With r2SCAN+SOC, we obtain for Pb1 S2 Sn1 (Amm2) (on the lattice of PbSnSe2) (remark: doubtful) a hole effective mass mh* harmonically averaged over directions of 0.329 m0.

With TASK, we obtain for Mg2 Pb1 Se4 Sn1 (P2/m) a hole effective mass mh* harmonically averaged over directions of 0.297 m0.

Calculations on ordered Ba0.25Sr0.75O (Cmmm) with mBEEF yield a hole effective mass mh* harmonically averaged over directions of 1.340 m0.

With LDA (VWN), we obtain for Sn2As2Te5 (P-3m1) (remark: doubtful: the gap is so narrow that the bands may be inverted) a hole effective mass mh* harmonically averaged over directions of 0.055 m0.

Calculations on Br1 F1 Pb1 (Cmcm) with rVV10 (remark: doubtful) yield a hole effective mass mh* harmonically averaged over directions of 0.547 m0.

Calculations on C46H26Br6N8O12 (P-1) (at 3 GPa) with SOGGA (remark: doubtful) yield a hole effective mass mh* harmonically averaged over directions of 3.071 m0.

Calculations on Ba1 Br6 La1 Na1 (P3) (+1% biaxial strain in the (0001) plane) with TASK (remark: doubtful) yield a hole effective mass mh* harmonically averaged over directions of 2.079 m0.

With DFT-PBEsol, we obtain for Bi2 Ca1 Sr2 (Cmc2_1) (remark: doubtful: the gap is so narrow that the bands may be inverted) a hole effective mass mh* harmonically averaged over directions of 0.138 m0.

With r2SCAN+D3(BJ), we obtain for C6H8N2O2 (P2_1/c) (+2.4% biaxial strain in the (001) plane, other dimensions held) a hole effective mass mh* harmonically averaged over directions of 3.114 m0.

Calculations on Ge6SSe4Te (Cm) with DFT-r2SCAN yield a hole effective mass mh* harmonically averaged over directions of 0.195 m0.

Calculations on Mg1 P1 Sb1 Sn1 (I2_12_12_1) (on the lattice of MgSnPAs) with TPSS yield a hole effective mass mh* harmonically averaged over directions of 0.212 m0.

With DFT-r2SCAN, we obtain for Rb3 Se1 Ta1 Te3 (Cmc2_1) (Cm order with 40% unlike pairs) a hole effective mass mh* harmonically averaged over directions of 0.978 m0.

Calculations on Au1 Ca2 Cl1 O2 (R-3m) (-2% biaxial strain in the (0001) plane) with DFT (LDA) yield a hole effective mass mh* harmonically averaged over directions of 0.673 m0, an elastic strain energy of 6.152 meV atom⁻¹ and a half-trace of the in-plane stress tensor (compression negative) of -2.833 GPa.

With rVV10, we obtain for Ba1 Bi1 F1 Te2 (C2/m) a hole effective mass mh* harmonically averaged over directions of 1.187 m0.

With DFT-PBEsol, we obtain for As2 Cd2 Sr1 (P-3m1) (-0.8% uniaxial strain along [0001]) (remark: doubtful: the gap is so narrow that the bands may be inverted) a hole effective mass mh* harmonically averaged over directions of 0.052 m0.

With DFT-PBEsol, we obtain for CuSnCl3 (Pm) (remark: doubtful) a hole effective mass mh* harmonically averaged over directions of 1.574 m0.